Calculated properties

Task: estimate the RPBE result for GeH2 adsorbed on bare Cu(111) (coverage 1.14 per nm², intact) (remark: at best metastable, as a reacted form is lower in r2SCAN+rVV10).
Answer: shortest bond from adsorbate Ge to surface Cu 2.48 Å